Computed values

Bi at the Σ5 symmetric tilt grain boundary on the (310) plane with [001] tilt axis in fcc Au, most stable site, one solute atom per 0.54 nm² by DFT-r2SCAN → distance from the Bi solute to the nearest Au atom 2.93 Å, Bi solute charge from Bader analysis 0.83 e, Voronoi volume of the Bi solute 22.0 Å³